Computed values

rhombohedral MgCdTe2 (R3m), (11-20) facet, 7.0-Å-thick slab
functional: LDA
computed smallest direct gap: 1.752 eV

Ga3ScAl2N6 (P31m)
functional: PBEsol
computed smallest direct gap: 2.607 eV

monoclinic Ge2SiP3 (Cm), atomically thin sheet, 1-layer slab
functional: HSE06@PBE
computed smallest direct gap: 2.518 eV

rhombohedral Cd5S4Se (R3m)
functional: PBEsol
computed smallest direct gap: 0.658 eV